compound	symmetry	theory	result
FeIn3O6	Ia-3	r2SCAN+U	maximum magnetic moment on an individual atom 4.06 μ_B; spontaneous magnetization 0.00 T; E(lowest non-FM order) − E(FM) -16 meV per magnetic atom
SnGd₂Br₂	No. 164	r2SCAN+rVV10	maximum magnetic moment on an individual atom 7.08 μ_B; spontaneous magnetization 0.00 T; absolute DOS spin polarization at EF 0.0 %; E(lowest non-FM order) − E(FM) -17 meV per magnetic atom